| formula | symmetry | theory | remark | enthalpy of formation [eV atom⁻¹] |
|---|---|---|---|---|
| InPd2Ni2Gd | Imm2, orthorhombic | DFT-PBEsol | - | -0.5 |
| ordered BiSbS0.5Te2.5 | Cm, monoclinic | SCAN | doubtful: it includes the strain energy of another functional's geometry | -0.1 |